beta-Sn (I41/amd): theory against experiment

Longitudinal speed of sound: calculated: r2SCAN 3.51 km/s | measured: 3.32 km/s (293 K, isotropic solid)
Bulk modulus: calculated: r2SCAN 54 GPa; MACE-MPA-0 (machine-learned potential) 45.63 GPa; PET-OMAD-S (machine-learned potential) 54.06 GPa; PBEsol 57.38 GPa; LDA 58.17 GPa; r²SCAN+rVV10 57 GPa | measured: 58.2 GPa (cast)
Shear modulus: calculated: r2SCAN 25 GPa; LDA 24.42 GPa; r²SCAN+rVV10 26 GPa; MACE-MPA-0 (machine-learned potential) 12.09 GPa; PBEsol 14.42 GPa; PET-OMAD-S (machine-learned potential) 11.78 GPa | measured: 19.9 GPa (β-Sn (white))